First-principles data

| formula | space group | case | method | cell volume per atom [Å^3/atom] |
|---|---|---|---|---|
| IrAlO4 | I4_1md, No. 109 | uniaxial strain ε = -1% along [110] | MACE-MPA-0 (machine-learned potential) | 10.1 |